Simulation summary

1. CaRu2SiP (space group I4mm): r2SCAN size of the Ru NMR quadrupolar coupling CQ 58.7 MHz, frequency of the uppermost Ru NQR line 17.4 MHz, EFG tensor eigenvalue Vzz for Si 3.55 ×10²¹ V/m², EFG asymmetry parameter η at the Si site 0.00, EFG tensor eigenvalue Vzz for P 3.09 ×10²¹ V/m², EFG asymmetry parameter η at the P site 0.00
2. LaNiPtAl2 (space group P4/nmm, No. 129): r2SCAN size of the Ni NMR quadrupolar coupling CQ 14.6 MHz, frequency of the uppermost Ni NQR line 7.29 MHz
3. BaMnSe3 (space group P2_1/m, No. 11): r²SCAN+rVV10 size of the Mn NMR quadrupolar coupling CQ 8.42 MHz, frequency of the uppermost Mn NQR line 2.51 MHz
4. C16H24MgN2O8 (space group P-1, No. 2): r²SCAN+rVV10 size of the Mg NMR quadrupolar coupling CQ 4.15 MHz, frequency of the uppermost Mg NQR line 1.20 MHz